Calculated properties

- cubic gallium mononitride: r2SCAN+D4 calculated smallest direct gap 2.236 eV; vs experimental value: band gap 3.3 eV (zincblende, 0 K, direct)
- wurtzite gallium monoarsenide: HSEsol calculated smallest direct gap 1.188 eV; vs experimental value: GaAs (zincblende, F-43m): band gap 1.43 eV
- Al2BiO6Sc in R3: GGA-PBEsol calculated smallest direct gap 2.987 eV
- GeO4Si in Cm, -2% (100) biaxial strain: HSE06@PBE calculated smallest direct gap 6.293 eV